Within GGA-PBEsol, the neutral point defect Pb_Zr (8-fold site) in Pb3Zr5Sb (P6_3/mcm) (36-atom supercell, elemental reference states) is found to have a formation energy of 2.32 eV.
Within r²SCAN, the (001) surface plane of VAgSrTe3 (P2_1/m) (9.4 Å thick layer) is found to have a surface energy of 0.30 J/m².
Within r²SCAN, In4AsSb3 (P3m1) is found to have a density of states within about 0.4 eV of the Fermi level of 0.047 states/eV per atom.
Within GGA-PBEsol, SrSiAs2 (I-42d) is found to have a calculated smallest direct gap of 0.787 eV.
Within GGA-PBEsol, the (010) surface plane of AlAuS2 (P2/c) (10.6 Å thick layer) is found to have a surface energy of 0.41 J/m².
The (100) surface plane of Ag4ScY (Cmmm) (10.2 Å thick layer) was studied in HISS, where its work function equals 3.81 eV.
The (110) surface of RuPd5GeSi2 (Amm2) (5.2 Å film) was studied in r²SCAN, where its work function equals 4.55 eV.
The point defect Ti_Sb (site 1 of 2) in GST124 (GeSb2Te4) (R3m) (site fraction 1/8) was studied in r2SCAN+rVV10 (remark: doubtful), where its substitution energy equals -1.50 eV.
The (010) surface plane of strontium tellurate (SrTeO4) (P2/c) (12.1 Å thick layer) was studied in BEEF-vdW, where its surface energy equals 0.47 J/m².
SnAlZr10Sb4 (I422) was studied in PET-MAD-S 1.6 (machine-learned potential), where its bulk modulus equals 104 GPa.
Within r²SCAN, the (110) surface plane of RhMoTaTi (F-43m) (8.8 Å thick layer) is found to have a surface energy of 2.71 J/m².
The (010) surface plane of BiSc5Se4 (Immm) (8.3 Å thick layer) was studied in HSE (remark: doubtful: it includes the strain energy of another functional's geometry), where its surface energy equals 0.36 J/m².
Within HSE, the (11-20) surface plane of AgPd2La3 (R-3c) (3.8 Å thick layer) (remark: doubtful: the cell's symmetry or starting geometry may have kept it from a lower structure) is found to have a work function of 2.65 eV.
The neutral point defect V_Ti in Ta3Ti2Ge3 (P6_3/mcm) (32 atoms per supercell) was studied in r²SCAN, where its density of states within about 0.4 eV of the Fermi level equals 0.719 states/eV per atom.
Within LDA, OsRb2Cl4Br2 (I4/mmm) is found to have a net magnetic moment of 0.23 μB per atom.
Al3Co2Rh (P4/mmm) was studied in HSE, where its density of states within about 0.2 eV of the Fermi level equals 0.251 states/eV per atom, its spin polarisation near the Fermi level equals 20.85 % and its largest spin moment on one atom equals 0.922 μB.